Crystal	Space group	System	Theory	Remark	Result
β-silicon nitride	-	pair made of silicon-site carbon and interstitial hydrogen, total spin moment of 0 μB in the -1 charge state and 1 μB in the -2 charge state	HSE06	it has rearranged away from the named sites; one charge is never the lowest (negative U); one vibration describes it poorly; from an extrapolated curve; such values missed their lab check	HR factor, q = -2, starting at the q = -1 geometry 44
alpha-Al2O3	R-3c	Br on O's site, net spin 0 μB at charge +1 and 1 μB at charge 0	HISS	one charge is never the lowest (negative U); one vibration describes it poorly; such values missed their lab check	HR factor, q = +1, starting at the q = 0 geometry 78; effective phonon frequency ħΩ for charge state +1 in the +1/0 configuration coordinate diagram 39 meV; effective phonon frequency ħΩ for charge state 0 in the +1/0 configuration coordinate diagram 36 meV; full width at half maximum of the emission band at 0 K for hole capture at charge 0 0.69 eV
wurtzite GaN	P63mc	F on N's site, net spin 0 μB at charge +2 and 1 μB at charge +1	DD-r²SCAN	one charge is never the lowest (negative U); one vibration describes it poorly; from an extrapolated curve; such values missed their lab check	HR factor, q = +1, starting at the q = +2 geometry 31
monoclinic IGZO	P2/m, monoclinic	interstitial oxygen, ordered cation arrangement, net magnetization 0 μB (q = +2), 1 μB (q = +1)	HSE06	one vibration describes it poorly; from an extrapolated curve; such values missed their lab check	HR factor, q = +2, starting at the q = +1 geometry 47; HR factor, q = +1, starting at the q = +2 geometry 150
alpha-quartz silicon dioxide	P3$_2$21, trigonal	pair made of silicon-site hafnium and interstitial hydrogen, spin magnetic moments of 1 and 0 μB in charge states 0 and -1, respectively, metastable in charge state -1	HISS	one charge is never the lowest (negative U); one vibration describes it poorly; such values missed their lab check	HR factor, q = 0, starting at the q = -1 geometry 88; effective phonon frequency ħΩ for charge state 0 in the 0/-1 configuration coordinate diagram 20 meV; HR factor, q = -1, starting at the q = 0 geometry 83; effective phonon frequency ħΩ for charge state -1 in the 0/-1 configuration coordinate diagram 24 meV; emission FWHM at 0 K for electron capture in charge state 0 0.61 eV; full width at half maximum of the emission band at 0 K for hole capture at charge -1 0.61 eV
m-hafnia	-	hafnium-site cadmium, total spin moment of 0 μB in the 0 charge state and 1 μB in the -1 charge state	HSE06	a lower electronic state was found; one charge is never the lowest (negative U); one vibration describes it poorly; such values missed their lab check	HR factor, q = 0, starting at the q = -1 geometry 29; effective phonon frequency ħΩ for charge state 0 in the 0/-1 configuration coordinate diagram 78 meV; effective phonon frequency ħΩ for charge state -1 in the 0/-1 configuration coordinate diagram 27 meV
tetragonal hafnium orthosilicate	I4$_1$/amd, tetragonal	interstitial hydrogen, total spin moment of 1 μB in the 0 charge state and 0 μB in the -1 charge state	HSE06	one charge is never the lowest (negative U); one vibration describes it poorly; such values missed their lab check	HR factor, q = 0, starting at the q = -1 geometry 45; effective phonon frequency ħΩ for charge state 0 in the 0/-1 configuration coordinate diagram 40 meV; HR factor, q = -1, starting at the q = 0 geometry 49; effective phonon frequency ħΩ for charge state -1 in the 0/-1 configuration coordinate diagram 49 meV; emission FWHM at 0 K for electron capture in charge state 0 0.82 eV; full width at half maximum of the emission band at 0 K for hole capture at charge -1 0.65 eV
beta-gallium(III) oxide	C2/m, monoclinic	interstitial carbon, spin magnetic moments of 1 and 0 μB in charge states +3 and +2, respectively, metastable in charge state +2	HISS	one charge is never the lowest (negative U); a lower electronic state was found; one vibration describes it poorly; such values missed their lab check	HR factor, q = +3, starting at the q = +2 geometry 70; effective phonon frequency ħΩ for charge state +3 in the +3/+2 configuration coordinate diagram 32 meV; HR factor, q = +2, starting at the q = +3 geometry 59; effective phonon frequency ħΩ for charge state +2 in the +3/+2 configuration coordinate diagram 39 meV